Calculated properties

Crystal  Space group  Theory  Result
rhombohedral KBSe₂  R3̄c  r2SCAN+rVV10  nearest-neighbour B–Se distance 1.91 angstrom; nearest-neighbour K–Se distance 3.32 angstrom
orthorhombic TiCrB₄  Immm  r²SCAN  ρλ figure of merit along the worst transport axis 20.1 ×10⁻¹⁶ Ω m²; degree of spin polarization of the current -32 %
KHgCoCl6  C2  r2SCAN+U+rVV10  electron effective mass for density of states calculations 19 mₑ; 300 K effective density of conduction-band states N_C 2.1e+21 cm⁻³; energy of the next same-spin conduction band above the lowest conduction band 0.10 eV; hole effective mass 6.1 mₑ; effective hole mass in the layer plane 4.6 mₑ; density-of-states mass m_d* for holes 6.9 mₑ
monoclinic Rb₂LiNpCl₆  C2/m  r2SCAN+U  volume per atom 29.1 A^3/atom
orthorhombic Ba₂VO₄  Pnma  r2SCAN+U  nearest-neighbour V–O distance 1.78 angstrom; nearest-neighbour Ba–O distance 2.58 angstrom
RbCaNpBr6  P-31c  r2SCAN+rVV10  volume per atom 38.3 A^3/atom
MgCr2Se4  Fd-3m  HSE06  theoretical E_g 1.56 eV
hexagonal Zr₄ZnGaN₂  P6̄m2  r²SCAN  CIE 1976 lightness 77; redness (a*) -1; CIELAB b* -1; CIELAB chroma 1
monoclinic AgPdS₄  P2/c  r²SCAN  ρλ figure of merit along the worst transport axis 39.0 ×10⁻¹⁶ Ω m²
orthorhombic ScZnGaAl  Pmmm  r²SCAN  plasma energy ħω_p 5.71 eV; rms Fermi velocity ⟨v_F²⟩^(1/2) 8.64 ×10⁵ m/s; product of electrical resistivity ρ and carrier mean free path λ 13.7 ×10⁻¹⁶ Ω m²; lowest free-carrier plasma energy 5.61 eV; ω_p,max 5.85 eV; ρλ product along the best axis 12.9 ×10⁻¹⁶ Ω m²
KZr2(AsO4)3  R-3c  r²SCAN  avg. Bader charge (K) 0.90 e; avg. Bader charge (Zr) 2.80 e; avg. Bader charge (As) 2.93 e; avg. Bader charge (O) -1.27 e
tetragonal TiCrGe  I4/mmm  r²SCAN  DOS at the Fermi level 0.51 per eV per atom